Simulation summary

1. orthorhombic Cd5 S4 Se2 Zn1 [Pmm2, no. 25], mercury-on-cadmium substitution (next to 2 S and 2 Se), substitution level 1/20: PBEsol substitution energy 0.82 eV
2. orthorhombic Ag1 S1 Sb1 [Pnma, no. 62], phosphorus-on-sulfur substitution, substitution level 1/8: r2SCAN substitution energy 1.09 eV
3. tetragonal Au1 Ga3 Sc4 [P4/mmm, no. 123], lithium-on-gold substitution, substitution level 1/4: HSE06 substitution energy 1.15 eV
4. β-Li3TaO4, phosphorus-on-oxygen substitution (site 4 of 4), substitution level 1/16: LDA (remark: doubtful: it includes the strain energy of another functional's geometry) substitution energy 8.29 eV